When the neutral point defect Ge_S in Ge3SSeTe (space group P3m1) (24-atom host supercell) is calculated with PBEsol, the average outward displacement of the defect's nearest neighbors is -0.040 angstrom and the largest displacement magnitude among host-lattice atoms is 0.085 angstrom. When a (11-20)-oriented TiSiC2 surface (space group P3m1) (8.1 Å thick film) is calculated with PBEsol, the nearest-neighbor distance averaged over all atoms is 1.876 angstrom, the extent of the slab's atomic coordinates along the surface normal is 6.803 angstrom and the smallest interatomic separation is 1.791 angstrom. We ran PBEsol on GeTiO3 (space group R-3) and found that its maximum phonon frequency at Γ (simulation cell) is 675.0 cm⁻¹. We ran MACE-MPA-0 (machine-learned potential) on GaAl4As3Sb2 (space group R3m) and found that its lowest ω_opt(Γ) (< 0 if imaginary) is 39.21 cm⁻¹. When a (010)-oriented MnNiP surface (space group Pnma) (3.4 Å thick film) is calculated with PBE, the DOS near E_F (about ±0.2 eV) is 0.738 states/eV per atom, the spin polarization P close to the Fermi level is -53.57 % and the largest on-site spin moment is 2.977 Bohr magnetons. When the (001) surface of Li9Bi2Sb (space group Immm) (14.0 Å film) is calculated with r2SCAN, the ionization potential (IP) is 4.0 eV. When Sn2Pt2S3Se5 (space group Pm) is calculated with rVV10 (remark: doubtful), the electron effective mass is 0.86 m0. When the point defect Bi_Te in moncheite (PtTe2) (1/18 substitution) is calculated with r²SCAN+D3(BJ) (remark: doubtful: the average over energy may be far from the value at the Fermi level itself, and can even change the other way), the DOS near E_F (about ±0.4 eV) is 0.321 states/eV per atom.